Computed values

Within B2GP-PLYP-D3(BJ)//ωB97X-D3(BJ), gaseous CrO3 (name: chromium trioxide) (remark: this method's mean absolute error is over its lab check's limit; the double hybrid and the other functionals disagree; spin-contaminated; this method's vertical and adiabatic electronic energies are in an impossible order, so at least one is poor) is found to have an adiabatic electron affinity of 1.84 eV. gaseous Ni(PF3)2 (name: bis(trifluorophosphine)nickel) was studied in B2GP-PLYP-D3(BJ)//ωB97X-D3(BJ) (remark: not checked against measurements; the double hybrid and the other functionals disagree; spin-contaminated; this method's vertical and adiabatic electronic energies are in an impossible order, so at least one is poor), where its adiabatic electron affinity equals -0.36 eV. gaseous InCl(hfac) (name: chloro(hexafluoroacetylacetonato)indium) was studied in ωB97M-V//ωB97X-D3(BJ) (remark: not checked against measurements), where its adiabatic electron affinity equals 3.53 eV. gaseous SiCpF2 (name: (cyclopentadienyl)difluorosilicon) was studied in ωB97M-V//ωB97X-D3(BJ) (remark: not checked against measurements), where its adiabatic electron affinity equals 2.36 eV and its anion vertical detachment energy equals 3.07 eV. gaseous W(PH3) (name: (phosphine)tungsten) was studied in r2SCAN-D4//ωB97X-D3(BJ) (remark: not checked against measurements; a ground state's spin is unsure; the neutral has a lower form; this method's vertical and adiabatic electronic energies are in an impossible order, so at least one is poor), where its adiabatic electron affinity (the anion is rearranged) equals 2.26 eV. Within B2GP-PLYP-D3(BJ)//ωB97X-D3(BJ), gaseous W(CO)4 (name: tetracarbonyltungsten) (remark: this method's mean absolute error is over its lab check's limit) is found to have an adiabatic electron affinity of 1.98 eV. Within B2GP-PLYP-D3(BJ)//ωB97X-D3(BJ), gaseous MgH(NEt2) (name: (diethylamido)hydridomagnesium) (remark: not checked against measurements; the ion is at best metastable) is found to have an adiabatic electron affinity of 0.07 eV and an anion vertical detachment energy of 0.84 eV. gaseous Hf(GeH3)(NMe2)3 (name: tris(dimethylamido)(germyl)hafnium) was studied in PBE0-D3(BJ)//ωB97X-D3(BJ) (remark: not checked against measurements; the ion is at best metastable; a dipole-bound anion wouldn't show in this basis), where its adiabatic electron affinity equals -0.14 eV. Within r2SCAN-D4//ωB97X-D3(BJ), gaseous BMe3(SMe2) (name: (dimethyl sulfide)trimethylboron) (remark: not checked against measurements; the ion is at best metastable; a dipole-bound anion wouldn't show in this basis) is found to have an adiabatic electron affinity (the anion is in loosely held pieces) of 0.06 eV. Within PBE0-D3(BJ)//ωB97X-D3(BJ), gaseous FeCpMe(CO)2 (name: dicarbonyl(cyclopentadienyl)(methyl)iron) (remark: not checked against measurements; the double hybrid and the other functionals disagree) is found to have an adiabatic electron affinity of 0.32 eV. gaseous S(NMe2)2 (name: bis(dimethylamido)sulfur) was studied in PBE0-D3(BJ)//ωB97X-D3(BJ) (remark: not checked against measurements; the ion is at best metastable), where its adiabatic electron affinity (the anion is in loosely held pieces) equals -0.42 eV and its anion vertical detachment energy (the anion is in loosely held pieces) equals 1.99 eV. gaseous Al(Me-amd)2 (name: bis(N,N'-dimethylacetamidinato)aluminium) was studied in ωB97M-V//ωB97X-D3(BJ) (remark: not checked against measurements), where its adiabatic electron affinity (the anion is rearranged) equals 0.42 eV. Within r2SCAN-D4//ωB97X-D3(BJ), gaseous Cr(CO)4(PMe3) (name: tetracarbonyl(trimethylphosphine)chromium) (remark: not checked against measurements) is found to have an adiabatic electron affinity of 1.78 eV and an anion vertical detachment energy of 2.10 eV. gaseous TiH (name: titanium monohydride) was studied in r2SCAN-D4//ωB97X-D3(BJ), where its adiabatic electron affinity equals 0.54 eV. Within ωB97M-V//ωB97X-D3(BJ), gaseous WOCl4(py) (name: tetrachlorooxo(pyridine)tungsten) (remark: not checked against measurements; far from the other functionals) is found to have an adiabatic electron affinity of 3.42 eV. gaseous Cr(CO)2(NO) (name: dicarbonyl(nitrosyl)chromium) was studied in ωB97M-V//ωB97X-D3(BJ) (remark: not checked against measurements; spin-contaminated), where its adiabatic electron affinity equals 1.29 eV. gaseous Mn(CO)2(N2) (name: dicarbonyl(dinitrogen)manganese) was studied in ωB97M-V//ωB97X-D3(BJ) (remark: not checked against measurements; a ground state's spin is unsure; spin-contaminated), where its adiabatic electron affinity equals 0.89 eV. gaseous Cr(CO)6 (name: hexacarbonylchromium) was studied in B2GP-PLYP-D3(BJ)//ωB97X-D3(BJ) (remark: this method's mean absolute error is over its lab check's limit; spin-contaminated), where its adiabatic electron affinity equals 0.13 eV. gaseous NbCl3(OiPr) (name: trichloro(isopropoxo)niobium) was studied in ωB97M-V//ωB97X-D3(BJ) (remark: not checked against measurements), where its adiabatic electron affinity equals 1.91 eV. Within PBE0-D3(BJ)//ωB97X-D3(BJ), gaseous Fe(CO)5 (name: pentacarbonyliron) (remark: not checked against measurements; the double hybrid and the other functionals disagree; another form is lower in this method) is found to have an adiabatic electron affinity (the anion is in loosely held pieces) of 0.71 eV. gaseous InH3(AsH3) (name: (arsine)trihydridoindium) was studied in r2SCAN-D4//ωB97X-D3(BJ) (remark: not checked against measurements), where its adiabatic electron affinity (the anion is rearranged) equals 0.76 eV and its anion vertical detachment energy (the anion is rearranged) equals 2.42 eV. Within PBE0-D3(BJ)//ωB97X-D3(BJ), gaseous NbF5(NCMe) (name: (acetonitrile)pentafluoroniobium) (remark: not checked against measurements; the ion may have a lower form) is found to have an adiabatic electron affinity (the anion is in loosely held pieces) of 1.51 eV. Within ωB97M-V//ωB97X-D3(BJ), gaseous Nb(tBu)Cl3 (name: (tert-butyl)trichloroniobium) (remark: not checked against measurements) is found to have an adiabatic electron affinity (the anion is rearranged) of 2.05 eV. gaseous CoCp(C4H6) (name: (butadiene)(cyclopentadienyl)cobalt) was studied in PBE0-D3(BJ)//ωB97X-D3(BJ) (remark: not checked against measurements; the double hybrid and the other functionals disagree; a ground state's spin is unsure), where its adiabatic electron affinity (the anion is rearranged) equals 0.27 eV.